Computed values

Crystal & Functional & Energy change from the start [eV] \\
\hline
SiO2: α-quartz with 1 N added and 2 O removed, in charge state +1, structure 42fda0 & PBEsol & -0.26 \\